Calculated properties

Calculations on Mg₃ZnMo₄O₁₆ (space group No. 5) with DFT-HSE06 yield a V/N of 10.9 A^3/atom.